At the PBEsol level, ZnSe (#216) (pure shear stress on the (111) plane in the [1$\bar{1}$0] direction) (remark: the same calculation in r2SCAN missed its lab check) shows a theoretical shear strength at the first true-stress peak of 4.65 GPa.
At the RPBE level, NbN (#225) (pure shear stress on the (111) plane in the [1$\bar{1}$0] direction) (remark: the same calculation in r2SCAN missed its lab check; in r2SCAN the structure is unstable, or nearly so, even before it's strained; earlier instabilities weren't tested) shows a theoretical shear strength at the first true-stress peak of 12.1 GPa.
According to r²SCAN, Ti2AlC (P63/mmc) (MAX-phase structure, in shear on (0001) along [2-1-10], other stresses relaxed) (remark: this method missed its lab check) has a theoretical shear strength at the first true-stress peak of 11.3 GPa and a ratio of ideal shear strength to shear modulus of 0.095.
According to PBEsol, TiBaO$_3$ (#99) (tetragonal perovskite, shear loading on (010) toward [101] with all other stresses fully relaxed) (remark: the same calculation in r2SCAN missed its lab check; in r2SCAN the structure is unstable, or nearly so, even before it's strained; the structure may change to another form before the highest stress; the functionals may not fail in the same way; earlier instabilities weren't tested) has a theoretical shear strength at the first true-stress peak of 10.6 GPa.
According to r²SCAN, an ordered alloy with Al on 1 of 16 Ge sites in Ge (#227) (F$\bar{4}$3m Ge$_{15}$Al cell, zero net charge, (111)[11$\bar{2}$] shear deformation with all other strains free to relax) (remark: not checked against measurements; earlier instabilities weren't tested) has a theoretical shear strength at the first true-stress peak of 6.09 GPa, an engineering shear strain γ at the ideal shear strength of 28 % and a change in ideal shear strength relative to the pure host of -1.5 %.
At the RPBE level, Hf (P63/mmc) (in shear on (10-10) along [-12-10], other stresses relaxed) (remark: the same calculation in r2SCAN missed its lab check) shows a theoretical shear strength at the first true-stress peak of 4.28 GPa.
At the RPBE level, an ordered alloy with Si on 1 of 8 As sites in GaAs (#216) (F$\bar{4}$3m Ga$_8$As$_7$Si cell, zero net charge, (111)[11$\bar{2}$] shear deformation with all other strains free to relax) (remark: not checked against measurements; earlier instabilities weren't tested) shows a theoretical shear strength at the first true-stress peak of 5.14 GPa, an engineering shear strain γ at the ideal shear strength of 35 % and a change in ideal shear strength relative to the pure host of -3.0 %.
At the PBEsol level, AlAs (F-43m) (in shear on (001) along [100], other stresses relaxed) (remark: the same calculation in r2SCAN missed its lab check) shows a theoretical shear strength at the first true-stress peak of 10.9 GPa.
At the r²SCAN level, InAs (#216) (pure shear stress on the (001) plane in the [100] direction) (remark: this method missed its lab check; the crystal gives way abruptly) shows a theoretical shear strength at the first true-stress peak of 8.93 GPa.
At the RPBE level, ScAl$_3$ (#221) (Cu₃Au-type, simple shear on the (001) plane in the [100] direction, other stress components relaxed) (remark: the same calculation in r2SCAN missed its lab check; in r2SCAN an instability sets in before the peak; the crystal gives way abruptly) shows a theoretical shear strength at the first true-stress peak of 9.37 GPa.
At the RPBE level, SiC (#216) (pure shear stress on the (110) plane in the [1$\bar{1}$0] direction) (remark: the same calculation in r2SCAN missed its lab check; another distortion may set in much earlier) shows a theoretical shear strength at the first true-stress peak of 37.4 GPa.
According to PBEsol, HfO$_2$ (#29) (polar o-phase (b < c < a setting), (001)[100] shear, remaining stresses relaxed) (remark: the same calculation in r2SCAN missed its lab check; the functionals may not fail in the same way) has a theoretical shear strength at the first true-stress peak of 6.22 GPa.
At the PBEsol level, Zr (#194) (pure shear stress on the (0001) plane in the [1$\bar{1}$00] direction) (remark: the same calculation in r2SCAN missed its lab check) shows a theoretical shear strength at the first true-stress peak of 2.55 GPa.